formula; space group; system; theory; remark; γ_surf [J m⁻²]
RbCdGeAs2 (001) surface; P-1; 12.2 Å film; r²SCAN+SOC; doubtful: it includes the strain energy of another functional's geometry; 0.6